We ran RPBE on Zn diffusion in bulk fcc Rh (remark: the same calculation in r2SCAN missed its lab check) and found that its migration barrier of the pair of substitutional Zn and a vacancy on Rh sites is 1.59 eV.